3C-silicon carbide (No. 216), silver atom occupying a silicon lattice site (Ag(Si)), uncharged, 3 unpaired e⁻ / hybrid DFT (HSE06) (remark: from a small supercell, whose images affect the defect strongly) / on-site force constant of Ag (in any direction) 11.7 eV/Å²
alpha-alumina (No. 167), silver atom occupying an aluminum lattice site (Ag(Al)), relaxed off-site Ag configuration, -2 charge state / hybrid DFT (HSE06) / on-site force constant of Ag (softest direction) 5.3 eV/Å² / on-site force constant of Ag (intermediate direction) 19.2 eV/Å² / on-site force constant of Ag (stiffest direction) 19.2 eV/Å²
bixbyite indium oxide (No. 206), silver atom occupying an indium lattice site (Ag(In)), indium site of C2 point symmetry, uncharged defect / DFT-PBEsol / on-site force constant of Ag (softest direction) 8.2 eV/Å² / on-site force constant of Ag (intermediate direction) 25.4 eV/Å² / on-site force constant of Ag (stiffest direction) 25.9 eV/Å²